Simulation summary

We ran ωB97M-V/SMD//B3LYP-D4 with no outer waters on aqueous [Ru(CH3S)(H2O)5]²⁺ (octahedral, doublet, ligand bound by 1 thiol S; ligand, in any protonation state: methanethiolate) and found that its intrinsic atomic orbital charge on Ru is 1.08 e, its intrinsic atomic orbital charge on the methanethiolate ligand is -0.08 e, its mean intrinsic atomic orbital charge per water ligand is 0.20 e, its intrinsic atomic orbital charge on the most positive H is 0.446 e and its spin population on Ru is 0.67.

We ran RPBE//rev-vdW-DF2 on CH3C(CH3)O adsorbed on Co(0001) (remark: the same calculation in rev-vdW-DF2 missed its lab check) and found that its adsorption energy (negative if bound) is 0.34 eV and its formation energy (against CH4(g), H2O(g) and H2(g)) is 3.52 eV.

We ran HISS on a near-interface Ge dangling bond with two O and one Ge back-bonds at GeO₂ on Ge(001) (model 2) (1.1 Å into the amorphous GeO2 from interface 1, total charge 0, reaction: Ge• + HF → Ge-F + H) (remark: one path at one site in one model; a route with other bond changes is lower; an end point may not be fully relaxed; more than one step, with one saddle converged; not checked against measurements) and found that its reverse barrier is 0.95 eV.

We ran optB88-vdW//r2SCAN+rVV10 on the reaction [C5H4N]* + Ru(tmm)(CO)3 → [C5H4N]Ru(tmm)(CO)2* + CO (Ru(tmm)(CO)3 = tricarbonyl(trimethylenemethane)ruthenium) at a full inhibitor layer of pyridine (bound by pyridine → C5H4N* + ½ H2; 4.7 per nm²), less one molecule per cell, on bare W(110) surface (1.48 nm² surface unit cell) (remark: not checked against measurements; a structure isn't fully relaxed; from a constrained structure, not a true saddle; the true top may be higher) and found that its transition-state energy (relative to the separated reactants) is 0.65 eV and its activation barrier (from the adsorbed state) is 1.41 eV.

When an O atom (bonded to 2 In and 1 Ga at 1.86 to 2.19 Å) in a-InGaZnO₄ (no defects, quench #7) is calculated with r²SCAN (remark: such values missed their lab check; a learned potential made the glass), the quadrupole coupling C_Q of ¹⁷O is 4.72 MHz and the field-gradient asymmetry η is 0.25.

When a free pair of neutral arsenic and strontium atoms (zero of energy at infinitely separated atoms, lowest electronic state obtained) is calculated with scalar-relativistic ωB97M-V (remark: not checked against measurements), the interaction energy (0.7 Å apart) is 622.3 eV, the interaction energy (0.8 Å apart) is 376.6 eV, the interaction energy (0.9 Å apart) is 241.4 eV, the interaction energy (1 Å apart) is 160.1 eV, the interaction energy (1.1 Å apart) is 107.7 eV and the interaction energy (1.2 Å apart) is 72.35 eV.

When the initial uptake of (cyclopentadienyl)trimethoxohafnium after the inhibitor acetylacetone (enol) (100 Pa; a full layer wherever it stays) on pristine W(110) compared to a-SiO₂ with a surface OH density of 4.1 per nm² (precursor pressure of 10 Pa) is calculated with transition-state theory on r2SCAN+rVV10 (no better than guessing on published processes) (remark: this method missed its lab check on sticking probabilities; first steps on ideal surfaces, not a film's selectivity; one patch of a glass that a learned potential made; the slab has a lower form; this approach missed its lab check on selectivity; uptake on W(110) is rough), the log10 of the uptake rate on W(110) over that on SiO2 (150 °C) is -17.8, the log10 of the uptake rate on W(110) over that on SiO2 (250 °C) is -16.6 and the log10 of the uptake rate on W(110) over that on SiO2 (350 °C) is -15.2.

We ran PBE0-D3(BJ)//ωB97X-D3(BJ) on the Ru(CO)₄ + I channel of gas-phase RuI(CO)₄ dissociation (remark: not checked against measurements) and found that its bond dissociation energy at 0 K is 2.00 eV.